Simulation summary

1. MgZn2Te3 (space group Imm2): r2SCAN+rVV10 density 4.99 g/cc, formation energy with respect to competing phases 15 meV per atom, atomisation energy per atom 2.80 eV/atom
2. In2BiAs (space group I-42d): HSE06+D3 density 6.76 g/cc, formation energy with respect to competing phases 54 meV per atom
3. ordered Cd0.25Zn0.75S (space group P-43m): DFT-r2SCAN density 4.33 g/cc, formation energy with respect to competing phases 18 meV per atom, atomisation energy per atom 3.08 eV/atom
4. Mn3Ir (space group P63/mmc): DFT-r2SCAN density 10.49 g/cc, formation energy with respect to competing phases 28 meV per atom, atomisation energy per atom 4.54 eV/atom, DOS at EF 0.51 per eV per atom [measured: Mn3Ir (L12 (AuCu3 type), Pm-3m): density 11070 kg/m³]
5. rhombohedral bismuth triselenide: rev-vdW-DF2 density 7.47 g/cc, formation energy with respect to competing phases -68 meV per atom [measured: density 7.51 g/cm³ (tetradymite)]
6. LiAlTe2 (lithium aluminum ditelluride) (space group I-42d): r2SCAN+rVV10 density 4.05 g/cc, atomisation energy per atom 3.42 eV/atom
7. Na3Sr3GaAs4 (space group P63mc): r2SCAN+rVV10 density 3.91 g/cc, formation energy with respect to competing phases -20 meV per atom, atomisation energy per atom 3.24 eV/atom
8. GeSe2 (germanium(IV) selenide) (space group Fdd2): r2SCAN+rVV10 density 4.38 g/cc, formation energy with respect to competing phases 11 meV per atom, atomisation energy per atom 3.44 eV/atom [measured: GeSe2 (amorphous): density 4.22 g/cm³; GeSe2 (phase not stated): cohesive energy 3.14 eV per atom (heats of formation)]
9. KNa3WO5 (space group C2/m): DFT-r2SCAN density 4.22 g/cc, formation energy with respect to competing phases -1 meV per atom, atomisation energy per atom 4.79 eV/atom
10. Ti7Ta8WC16 (space group P-1): DFT-r2SCAN density 10.52 g/cc, formation energy with respect to competing phases 27 meV per atom, atomisation energy per atom 7.89 eV/atom, DOS at EF 0.30 per eV per atom
11. Sb2O2Se (space group I4/mmm): r2SCAN+rVV10 density 7.04 g/cc, formation energy with respect to competing phases 123 meV per atom, atomisation energy per atom 3.74 eV/atom
12. CoGaGe2 (space group Cmcm): DFT-PBEsol density 7.73 g/cc, formation energy with respect to competing phases 82 meV per atom, DOS at EF 0.40 per eV per atom